First-principles data

Crystal & Symmetry & System & Method & V/N [Å^3/atom] \\
\hline
SnGeO$_{4}$ & #13 & biaxial ε$_{∥}$ = -3.6%, (100) plane & DFT (PBEsol) & 10.1 \\
intermetallic FePtNi$_{6}$ & #123 & -0.75% strain applied along the [001] axis & SevenNet-0 (machine-learned potential) & 11.5 \\